Computed values

[LC-ωPBE+SOC] RbMg4Sb3 (P4/mmm): lowest optical phonon frequency at Γ (imaginary shown as negative) = 40.09 1/cm